Formula, Space group, Case, Functional, Result, lab value
rutile tin dioxide, P4_2/mnm, "Cl_O, site fraction 1/16", DFT (PBE), lattice constant a 4.945 Å; lattice constant c 3.304 Å; mean distance from the doped site to its 3 nearest neighbours 2.498 Å; change in volume per atom 6.642 %, -
Ni2SiO4, Fd-3m, "In substituting for Ni, 1 in 8", DFT (PBE), lattice constant a 8.224 Å; mean distance from the doped site to its 6 nearest neighbours 2.166 Å; change in volume per atom 3.769 %, -
niobium nitride (NbN), P-62m, -, DFT (PBEsol), lattice constant a 5.182 Å; lattice constant c 2.884 Å; density 7.942 g/cm³; mean distance to the nearest neighbour 2.070 Å; mean distance from Nb to its 3 nearest neighbours 2.111 Å, NbN (phase not stated): density 8.47 g/cm³
In2GaAlO6, P-6m2, "Mg substituting for In, 25% Mg", DFT (PBEsol), lattice constant a 3.280 Å; lattice constant c 11.88 Å; mean distance from the doped site to its 6 nearest neighbours 2.138 Å; change in volume per atom -1.631 %, -